r²SCAN run on Hf3GeB4 (P-6m2) finished: volume = 12.1 Å³ per atom